Within r2SCAN+U, monoclinic SrNiIn2O5 [C2/m] is found to have a largest local moment of 1.66 μ_B, a net magnetization of 0.00 T and a ferromagnetic stabilization energy relative to the lowest competing magnetic order of -31.5 meV per magnetic atom.